DFT results

RbCuTe (P63/mmc); the study of doping limits (r²SCAN+rVV10, against HSE06's band edges); lowest Fermi level attainable by p-type doping, referenced to the VBM -1.12 eV; n-type Fermi-level limit below E_C 1.10 eV
Mg2Au3TaO6 (C2/m); the study of doping limits (r²SCAN, against HSE06's band edges); lowest Fermi level attainable by p-type doping, referenced to the VBM -1.17 eV; n-type Fermi-level limit below E_C 1.53 eV
NiAs-type magnesium selenide; the study of doping limits (r²SCAN+rVV10, against HSE06's band edges); lowest Fermi level attainable by p-type doping, referenced to the VBM -0.38 eV; n-type Fermi-level limit below E_C 0.41 eV
ordered In0.25Al0.75N (Pm); the study of doping limits (r²SCAN, against HSE06's band edges); lowest Fermi level attainable by p-type doping, referenced to the VBM -0.30 eV; n-type Fermi-level limit below E_C -0.41 eV; larger of the n-type and p-type doping limits -0.30 eV
wurtzite copper monoiodide (P6_3mc); the study of doping limits (r²SCAN, against HSE06's band edges); lowest Fermi level attainable by p-type doping, referenced to the VBM -0.54 eV; n-type Fermi-level limit below E_C 2.22 eV
LuTeBr (Pmmn); the study of doping limits (r²SCAN+rVV10, against HSE06's band edges); lowest Fermi level attainable by p-type doping, referenced to the VBM -0.13 eV; n-type Fermi-level limit below E_C -0.76 eV
copper scandium sulfide (CuScS2) (P3m1); the study of doping limits (r²SCAN+rVV10, against HSE06's band edges); lowest Fermi level attainable by p-type doping, referenced to the VBM -0.03 eV; n-type Fermi-level limit below E_C 0.86 eV
B3 aluminium antimonide; the study of doping limits (r²SCAN+rVV10, against HSE06's band edges); lowest Fermi level attainable by p-type doping, referenced to the VBM -0.57 eV; n-type Fermi-level limit below E_C -0.01 eV
calcium beryllium zinc arsenide (CaBeZnAs2) (P2/m); the study of doping limits (r²SCAN+rVV10, against HSE06's band edges); lowest Fermi level attainable by p-type doping, referenced to the VBM -1.10 eV; n-type Fermi-level limit below E_C 0.11 eV
Zn3MoN4 (Pmn21); the study of doping limits (r²SCAN, against HSE06's band edges); lowest Fermi level attainable by p-type doping, referenced to the VBM 0.96 eV; n-type Fermi-level limit below E_C 0.04 eV; larger of the n-type and p-type doping limits 0.96 eV
Cu3TaTe4 (P-43m); the study of doping limits (r²SCAN+rVV10, against HSE06's band edges); lowest Fermi level attainable by p-type doping, referenced to the VBM -0.27 eV; n-type Fermi-level limit below E_C 0.24 eV
sodium thallium iodide (Na3TlI4) (Pm-3m); the study of doping limits (r²SCAN+rVV10, against HSE06's band edges); lowest Fermi level attainable by p-type doping, referenced to the VBM -1.40 eV; n-type Fermi-level limit below E_C 1.77 eV